Simulation summary

Within HSE06, Fe on Si's site in Si2N2O (Cmc21) (charge 0, spin 2, about C1 symmetry, nucleus: Si with 1 O at 1.62 Å and 3 N at 1.71 to 1.73 Å, 2.98 Å from the atom with the most spin) (remark: the isotropic part lacks core polarization) is found to have an isotropic ²⁹Si hyperfine coupling a of -5.43 MHz and an axial ²⁹Si hyperfine coupling b (A∥ = a + 2b) of -0.73 MHz.

the S-doped Σ13 (510)[001] symmetric tilt grain boundary of bcc Mo (interstitial, 1.32 solute atoms per nm²) was studied in r2SCAN, where its shortest S-Mo distance equals 2.41 Å, its Bader charge of the S solute equals -1.33 e and its expansion normal to the boundary, relative to the clean one equals 0.13 Å.